Simulation summary

gas-phase reaction Sc(OMe)3 → Sc(OMe)2 + OMe by a collision-limit estimate on ωB97M(2)//PBE0-D3(BJ) (remark: not checked against measurements) => log₁₀ of the upper-bound high-pressure-limit rate coefficient in s⁻¹ at 200 °C -33.8, log₁₀ of the upper-bound high-pressure-limit rate coefficient in s⁻¹ at 300 °C -24.7, log₁₀ of the upper-bound high-pressure-limit rate coefficient in s⁻¹ at 400 °C -18.3
MoOCl4* + Zn* -> MoOCl3* + ZnCl* on Mo (110) by rev-vdW-DF2 (remark: this method missed its lab check; only an estimate, as no saddle converged) => E_act vs. separately adsorbed reactants 0.11 eV
copper (Fm-3m), molybdenum on a copper site at a coherent twin boundary (CTB) on (111) by RPBE on r2SCAN geometries (remark: not checked against measurements) => E_seg at the site nearest the fault plane, negative for binding 0.065 eV, E_seg at the most stable site near the fault, negative for binding -0.004 eV
amorphous SiO2 with 4.1 OH per nm², band of the bend of OH bonded to Si (the highest in wavenumber of 4 such; one mode per cell) at the reacting site before the step O-H* + SiMe3(NMe2) → O-SiMe2(NMe2)* + CH4, 1.5 nm² cell by r2SCAN+rVV10 (remark: such values missed their lab check in r2SCAN+rVV10; one small patch, and a learned potential made the glass) => harmonic wavenumber 1142 cm^-1, harmonic vibrational frequency upon H-to-D isotopic substitution 856 cm^-1
germanium, C_{Ge}-H_{i} complex, most stable geometry for each charge state by HSE06 => ΔE^f (q = -1, E_F = E_v, hydrostatic, ΔV/V_0 = -1.5%) -113 meV, ΔE^f (q = -1, E_F = E_v, hydrostatic, ΔV/V_0 = +1.5%) 103 meV, formation energy relative to the unstrained crystal at -2% biaxial strain in the (001) plane, most stable orientation, defect charge -1, Fermi energy at the valence band edge -323 meV, formation energy relative to the unstrained crystal at +2% biaxial strain in the (001) plane, most stable orientation, defect charge -1, Fermi energy at the valence band edge -20 meV, change in defect formation energy at -1% strain under uniaxial stress along [110] for charge state -1, most favorable orientation, Fermi level at the VBM -168 meV, change in defect formation energy at +1% strain under uniaxial stress along [110] for charge state -1, most favorable orientation, Fermi level at the VBM -54 meV
tungsten (Im-3m), under uniaxial tension along [110], all other stress components relaxed by r2SCAN (remark: not checked against measurements; in r2SCAN an instability sets in before the peak) => critical engineering strain ε_c at peak tensile stress 27.5 %
aluminum- and scandium-doped Pca2_1 ZrO2 with the two dopants on 3.12% and 3.12% of the cation sites respectively and 1.56% of the O sites vacant for charge compensation, unstressed, one Zr30AlScO63 SQS, +P to −P along the lowest unconstrained path located, 32 f.u. switched by PBEsol (remark: not checked against measurements) => energy barrier for polarization reversal 30.3 meV per formula unit
amorphous InGaZnO4, Ga atom (bonded to 4 O; 3.14 Å from the defect) at an O vacancy (charge 0; the missing O was bonded to 2 Ga and 1 Zn; nearest metals Ga at 1.3 Å, Zn at 1.9 Å, Ga at 2.5 Å, Ga at 3.1 Å and Zn at 3.4 Å) by HSE06 on r2SCAN geometries (remark: such values missed their lab check; a learned potential made the glass; the sign means little, as η is near 1) => ⁷¹Ga quadrupole coupling C_Q (eQV_zz/h) 18.2 MHz
gas-phase dissociation Mo(CO)4(CNMe) → Mo(CO)3(CNMe) + CO, CNMe: methyl isocyanide by r2SCAN-D4//ωB97X-D3(BJ) (remark: not checked against measurements) => bond cleavage energy at 0 K 1.73 eV
amorphous indium gallium zinc oxide with an atomic ratio of In:Ga:Zn = 1:1:2, O atom (bonded to 2 In, 1 Ga and 1 Zn; to 2 In and 1 Ga without the defect; 3.34 Å from the defect) at an O vacancy (charge 0; the missing O was bonded to 3 In and 1 Zn; nearest metals In at 1.8 Å, Zn at 1.8 Å, In at 2.2 Å, In at 2.9 Å and Zn at 3.7 Å) by r2SCAN (remark: not checked against measurements; a learned potential made the glass; with the core hole its sign may differ) => initial-state ΔBE(O 1s) vs. the O mean in the defect-free film 0.29 eV, change in the atom's initial-state O 1s binding energy on introducing the defect -0.01 eV
homogeneous gas reaction in which CuCl oxidatively adds HI to afford CuHClI by ωB97X-D3(BJ) => Hirshfeld atomic charge on copper in reactant 1 0.42 e, reacting I-H bond distance in reactant 2 1.61 Å, I–H Mayer bond order in the second reactant (reacting bond) 0.99, charge on the iodine centre in the second reactant by Hirshfeld partitioning -0.06 e
4H-SiC (P63mc), As on Si's site next to N on C's site, 4H polytype, charge 0, Cs symmetry, atom: the defect's N, with 3 Si as neighbours by r2SCAN => maximum eigenvalue of the atom's 3×3 on-site Hessian block (all other atoms frozen) 32.5 eV/Å², middle eigenvalue of the on-site force-constant matrix with all other atoms held fixed 31.0 eV/Å², self-force constant along the softest principal axis with the rest of the lattice frozen 10.9 eV/Å²
an adlayer of N(CH3)2 on Al-terminated RuAl(100), 1.07 nm² cell by rev-vdW-DF2 => surface work function at 3.7 adsorbates/nm² 3.11 eV, average net Bader charge on each adsorbate at 3.7 nm^-2 -0.89 e, surface work function at 4.7 adsorbates/nm² 3.29 eV, average net Bader charge on each adsorbate at 4.7 nm^-2 -0.87 e, surface work function at 5.6 adsorbates/nm² 3.71 eV, average net Bader charge on each adsorbate at 5.6 nm^-2 -0.80 e
reaction Rh(acac)(CO)2* → Rh(CO)2* + acac* on Si-terminated MnP-type RhSi(011) (axes b < a < c), acac: acetylacetonate by rev-vdW-DF2 (remark: this method puts whole depositions too far uphill) => reaction energy at infinite separation of the adsorbed species -0.92 eV
formation of C* and OH* from CH* and O* on the Ni(111) facet by harmonic transition-state theory on rev-vdW-DF2 (remark: this method missed its lab check on barriers) => log10 k_fwd (s⁻¹ per site, unit coverages) at 200 °C -4.7, log10 k_fwd (s⁻¹ per site, unit coverages) at 300 °C -1.6, log10 k_fwd (s⁻¹ per site, unit coverages) at 400 °C 0.7, log10 of the backward rate constant in site⁻¹ s⁻¹ at 300 °C and unit coverages 4.0
fluorinated MgO(111), with 13.1 bridging F per nm², after replacing 2.2 O per nm² by 2 F each, 0.92 nm² cell by r2SCAN+rVV10 (remark: a rebuilt layer, which a real surface needn't reach; from a provisional projection) => mean ICOHP before surface modification of the Mg–F and Mg–O backbonds that stay unbroken (surface Mg that binds 1 of the added F atoms) -1.36 eV, mean ICOHP of the unbroken Mg–F and Mg–O backbonds after surface modification (surface Mg bound to 1 of the added F atoms) -1.39 eV